Calculated properties

Calculations on a surface O atom (bonded to 4 Hf; 2.8 Å below the adsorbate-free surface's top heavy atom) beside reacted SiH(NMe2)3 (split into C4H13N2Si (on Hf and O) and C2H6N (on Hf)) on bare (001) surface of monoclinic HfO₂ (at a coverage of 0.95/nm²) with r²SCAN+rVV10 (remark: the surface is metastable, as it has a lower form; other products may be lower) yield a shortest bond length O-Hf of 2.07 Å and a longest bond length O-Hf of 2.43 Å.